At the LDA level, trigonal europium aluminum silicide (EuAl2Si2) (P-3m1) shows a highest spin moment of any atom of 6.985 μB.
According to PBE, rhombohedral PbMgSSe (R3m) has a computed direct band gap of 2.167 eV.
According to LDA, monoclinic SnHfSiO6 (P2) (on the lattice of SnGeSiO6) has a mean distance to the closest neighbouring atom of 1.721 Å and a mean distance between the hafnium site and the 4 closest atoms of 1.880 Å.
According to LDA, NbTi3C4 (R-3m) (+1% biaxial strain in the (0001) plane) has an average volume per atom of 10.2 A^3/atom.
At the PBEsol+D3 level, thortveitite-type Cd2As2O7 (-2.4% uniaxial strain along [001]) shows a computed band gap of 1.59 eV.
At the PBEsol level, In2Ga2Se3Te (Fmm2) shows a computed band gap of 0.00 eV.
According to PET-OMat-S (machine-learned potential), orthorhombic gallium aluminum arsenide (Ga2AlAs3) (Imm2) (+0.8% uniaxial strain along [010]) has an average volume per atom of 23.8 A^3/atom.
According to r2SCAN, B2 LuIr (+1% biaxial strain in the (001) plane) (remark: doubtful) has an average DOS within approximately ±0.2 eV of the Fermi level of 0.231 states/eV per atom and a mean Fermi speed of 2.573 10⁵ m/s.
According to PET-OMat-S (machine-learned potential), ScTaFeCo (P4mm) (remark: without LO-TO splitting) has a top zone-centre optical mode of 262 cm^-1.
At the optB88-vdW level, monoclinic TiNbSe2Te2 (Pm) shows an average volume per atom of 26.0 A^3/atom.
According to PBEsol, AgCo2Sn (Pmm2) has an average DOS within approximately ±0.2 eV of the Fermi level of 1.322 states/eV per atom, a spin polarization near the Fermi level of -64.48 % and a highest spin moment of any atom of 1.328 μB.
At the vdW-DF-cx level, hexagonal tungsten sulfide (WS2) (P63/mmc) (+2% biaxial strain in the (0001) plane) shows an E_strain of 12.62 meV per atom and a direction-averaged in-plane stress σ_ip (positive for tension) of 5.552 GPa.
According to PET-OMat-S (machine-learned potential), Re6PbGeC2 (P4/mmm) has a formation energy per atom of 0.65 eV per atom.
According to PET-OMat-S (machine-learned potential), trigonal GeSi3C3Sn (P3m1) (-1.6% uniaxial strain along [11-20]) has an average volume per atom of 14.1 A^3/atom.
At the r2SCAN level, monoclinic Ti2GeSi3 (C2) shows an average DOS within approximately ±0.2 eV of the Fermi level of 0.334 states/eV per atom.
At the HSEsol level, In3Ga2AlP6 (C2) (on the lattice of In3Ga2AlAs6) shows a computed band gap of 1.25 eV.